Calculated properties

| Formula | Symmetry | Theory | Result |
|---|---|---|---|
| Mg5Au6In | Immm | r2SCAN | width of the energy range where the principal components of Re ε differ in sign 0.00 eV; average imaginary part of the interband relative permittivity (800–2500 nm) 44 |
| Ni2Se3 | R-3c | HSE06 | highest Ni on-site moment magnitude within atom-centered spheres 1.03 Bohr magnetons |